First-principles data

When the band of the bend of OH bonded to Si (the lower in wavenumber of 2 such; one mode per cell) at the reacting site after the step Ge-O-H* + Hf(NMe2)4 → Ge-O-Hf(NMe2)3* + HNMe2 (earlier: GeCl4 binds at O-H and loses Cl as HCl, then H2O replaces the grafted group's Cl with OH, releasing HCl (three times)) on α-cristobalite SiO2(101) with 4.9 single silanols per nm² (1.6 nm² cell) is calculated with rev-vdW-DF2 (remark: not checked against measurements; the product may have lower forms), the surface-normal component of the infrared intensity per cell is 1.4 km/mol.